First-principles data

- eta-CCr3Nb3, Nb-site W, 1 in 12: hybrid DFT (HSE06) substitution energy E_sub 0.6 eV
- KAg2PSe4 in I-42m, (100) surface, 13.7 Å film: r²SCAN+rVV10 EA 3.6 eV
- monoclinic S4Sn3Te4Zr in P2/m: rev-vdW-DF2 volume 28 A^3/atom
- As2MnSc6, thin (10-10)-oriented layer, about 12 Å thick (on the ordered crystal's own axes): HSE03 N(E) within ~0.2 eV of EF 0.611 states/eV per atom
- IrCoNiAl3 in Amm2, neutral Al vacancy (next to 6 Al, 2 Co, 2 Ir and 4 Ni), 24-atom cell: DFT (PBEsol) N(E) within ~0.4 eV of EF 0.426 states/eV per atom, DOS spin polarization near EF 7.45 %, net spin magnetisation per cell 1.38 μ_B, maximum local spin moment 0.302 μ_B
- D022 vanadium trialuminide, vanadium-site Cr, 1 in 9: DFT (r2SCAN) unit-cell edge length a 3.749 Å, c-axis length 8.219 Å, average bond length at the dopant site (12 nearest neighbors) 2.734 Å, per-atom volume change ΔV/V0 -0.028 %
- (110) tetragonal HfN5NbZr3 surface in I4mm, 9.0 Å film: DFT (r2SCAN) E_vac − EF 2.2 eV
- tetragonal Cu2RhTi in P4/mmm, neutral antisite Rh on the Ti sublattice, 32-atom cell: DFT (PBEsol) N(E) within ~0.4 eV of EF 0.823 states/eV per atom